defect chalcopyrite ZnAl$_2$Se$_4$ was studied in MACE-MPA-0 (machine-learned potential), where its ΔH$_f$ equals -0.8 eV atom⁻¹.